DFT results

| Formula | Space group | System | Method | Remark | Result |
|---|---|---|---|---|---|
| Ba1 Cl1 N1 Sr1 | R3m | V_Sr^0 defect, supercell of 28 atoms | r2SCAN+D3(BJ) | - | total magnetization of the cell 2 μB; highest spin magnetic moment among all atomic sites 0.611 μB |
| ZrNi4Ga | F-43m | neutral Zr-on-Ni antisite, 24-atom cell, from the pure elements | SevenNet-0 (machine-learned potential) | - | defect formation enthalpy ΔH_f 1.35 eV |
| YPdNiIn intermetallic | F-43m | - | MACE-MPA-0 (machine-learned potential) | - | VRH shear modulus G 19.78 GPa; Young's modulus (Voigt–Reuss–Hill average) 55.49 GPa; second-order elastic constant C11 120.3 GPa; second-order elastic constant C12 81.68 GPa; second-order elastic constant C44 20.10 GPa; Poisson's ratio ν_H in the Hill approximation 0.402 |
| V3CrMn intermetallic | C2/c | Cu_Mn defect, 1 of 6 replaced | DFT (PBEsol) | - | substitution energy E_sub 1.39 eV |
| Ba2LuBiO6 | C2/m | - | optPBE-vdW | - | calculated largest energy gap near the Fermi level 1.858 eV; calculated occupied-unoccupied gap 1.858 eV |
| FeCoPd2 intermetallic | I4/mmm | (100)-oriented surface, 3.7 Å thick layer | PBEsol+SOC | - | E_surf 2.09 J/m^2 |
| (100) Mg1 S2 Se1 Zn2 surface | Imm2 | 11.7 Å thick layer | HSEsol | - | calculated band gap 3.28 eV |
| TiNbO4 | Pmma | (100) surface, 7.8 Å film | r2SCAN meta-GGA | doubtful | workfunction 3.94 eV |
| ScHfIrPd intermetallic | F-43m | (110)-oriented surface, 4.6 Å thick layer | HISS+SOC | - | workfunction 3.66 eV |
| HfSbSe4 | C2/m | sheet, 4 layers | optB88-vdW | - | calculated band gap 0.00 eV |
| Ti6RuSi11 (titanium ruthenium silicide) | P1 | middle impurity pair | DFT (PBEsol) | - | average DOS within approximately ±0.4 eV of the Fermi level 0.483 states/eV per atom; defect–defect interaction energy (negative if attractive) -0.595 eV |
| C1 N3 Nb3 Ti1 | Pm-3m | S_C defect, 1 of 4 replaced | r2SCAN meta-GGA | - | average DOS within approximately ±0.4 eV of the Fermi level 0.406 states/eV per atom |
| BaGa2Ge2 | I4/mmm | (100) surface, 4.5 Å film | DFT (PBEsol) | - | workfunction 3.55 eV |
| Ba3Y4O9 | R3 | La substituting for Ba (site 3 of 3), 16.7% La | r2SCAN meta-GGA | - | total magnetization of the cell 1 μB; highest spin magnetic moment among all atomic sites 0.085 μB |
| CoPt2 intermetallic | I4_1/amd | (001)-oriented surface, 17.2 Å thick layer | HSE06 hybrid DFT | - | average DOS within approximately ±0.2 eV of the Fermi level 0.376 states/eV per atom; spin polarisation in the vicinity of the Fermi level -8.98 %; highest spin magnetic moment among all atomic sites 2.687 μB |
| Ba5 P2 Sb1 | Fmmm | Te_P defect, 1 of 8 replaced | PET-MAD-S 1.6 (machine-learned potential) | - | substitution energy E_sub -0.57 eV |